Simulation summary

rev-vdW-DF2 gives the band of the wag of SiH2 bonded to Cl and Ge (one mode per cell) at the reacting site after the step SiH2Cl2(g) → SiH2Cl* + Cl* (at two bonded surface atoms (bare Ge and bare Ge)) on (110)-oriented silicon with hydrogen surface termination outside the reaction site (1.3 nm² supercell) (remark: not checked against measurements; the product may have lower forms) a surface-normal component of the infrared intensity per cell of 93 km/mol.